DFT results

According to r2SCAN+rVV10, the reaction O-SiH2(NEt2)* + NH3 → O-SiH(NH2)(NEt2)* + H2 (co-reactant's ligand exchange; following O-H* + SiH2(NEt2)2 → O-SiH2(NEt2)* + HNEt2; the grafted Si is bonded to one O of the surface) on (101) face of α-cristobalite (SiO2) bearing 4.9 single silanols (≡Si–OH) per square nanometre (1.63 nm² supercell) (remark: this method missed its lab check on barriers; a higher saddle may lie on the way) has a ΔE‡ relative to the adsorbed reactants of 1.36 eV, an E(TS) − E(separated reactants) of 0.66 eV and a reverse barrier height measured from the adsorbed product state of 1.41 eV.
At the r2SCAN+rVV10 level, the ligand transfer O* + SF4 → O-SF3* + F*, which hands F to a top Cu atom (originally bonded to 3 O) on clean CuO(111) surface (1.39 nm² surface cell) (remark: not checked against measurements; no saddle was found; r2SCAN+rVV10 distorts this crystal's cell) shows a ΔE‡ relative to the initial state of 0.00 eV.
According to rev-vdW-DF2//r2SCAN+rVV10, the reaction Si2H6(g) → SiH3* + SiH3* (dissociative adsorption; SiH3 goes to the Ga atom and SiH3 to the As atom) at a threefold atom at the trench's edge and the dimer atom that it bears (bare Ga and bare As) on clean GaAs(001)-β2(2×4) (2.55 nm² surface cell) (remark: r2SCAN+rVV10 missed its lab check on barriers) has an activation energy with respect to the adsorbed reactant of 1.46 eV, an apparent barrier referenced to separated reactants of 0.96 eV, a reverse barrier of 1.89 eV and an energetic span δE, max(Ej − Ei) with state j after state i of 1.46 eV.
At the r2SCAN+rVV10 level, the ligand transfer F* + CCl4 → Cl* + CFCl3, which hands Cl to a top La atom (originally bonded to 9 F) on LaF3(0001) (1.33 nm² cell) (remark: this method missed its lab check on barriers; a lower path may exist; other bonds change too) shows a reaction barrier with respect to the adsorbed reactant of 1.68 eV, an energy of the TS referenced to the separated reactants of 1.12 eV, an activation energy of the reverse reaction, measured from the adsorbed products of 2.00 eV and an overall barrier including desorption (largest rise from any state to a later one) of 1.68 eV.
At the PBE0-D3(BJ) on r2SCAN+rVV10 geometries level, the reaction Ga-O + CH3OH → Ga-OCH3 + H-O of one molecule with one Ga-O bond in InGaZnO4 with an amorphous structure (at one 1.91 Å bond of the attacked GaO5 unit, selected for low transition-state energy, the leaving O bound to 2 Ga and 1 In at 104° and 105° from the bond) (remark: barely checked against measurements; a learned potential made the glass; other bonds change too; probably about 0.2 eV too low, to judge by coupled cluster on molecules; the search is unsure in glasses with a metal; includes the molecule's move from another atom, where it may react more easily) shows an Ea (from the molecule's lowest state next to the bond) of 0.24 eV.
According to rev-vdW-DF2//r2SCAN+rVV10, the reaction O-H* + ZrCl4 → O-ZrCl3* + HCl (first ligand exchange) on hydroxylated α-Al2O3(0001), with 5.1 terminal OH and 5.1 bridging OH per nm² (1.37 nm² cell) (remark: r2SCAN+rVV10 missed its lab check on barriers; other bonds change too) has a ΔE‡ relative to the adsorbed reactants of 1.10 eV and an overall energy barrier including desorption (largest rise from any state to a subsequent one) of 1.19 eV.
At the rev-vdW-DF2//r2SCAN+rVV10 level, the reaction N-H* + SiH2Cl2 → N-SiH2Cl* + HCl (first ligand exchange) on Si(100)-(2×1) with 0.5 ML NH2 and 0.5 ML H, one of each per dimer, every NH2 on the same side of the dimer row (1.18 nm² surface cell) (remark: r2SCAN+rVV10 missed its lab check on barriers; a barrierless path may exist; a lower path may exist; the saddle covers only part of the step) shows an activation energy with respect to the adsorbed reactant of 0.19 eV.
At the rev-vdW-DF2 on r2SCAN+rVV10 geometries level, the reaction Ge-O + NH3 → Ge-NH2 + H-O of one molecule with one Ge-O bond in GeO2 with an amorphous structure (representative site, bond 1.76 Å, attacked Ge O-coordinated at 1.74, 1.75, 1.76 and 1.77 Å, leaving O 2×Ge at 126° to the bond) (remark: barely checked against measurements; a learned potential made the glass; other bonds change too; probably about 0.2 eV too low, to judge by coupled cluster on molecules; the highest of 2 saddles; includes the molecule's move from another atom, where it may react more easily; the attacked bond doesn't fully break; a higher saddle may lie on the way) shows an Ea (from the molecule's lowest state next to the bond) of 1.69 eV.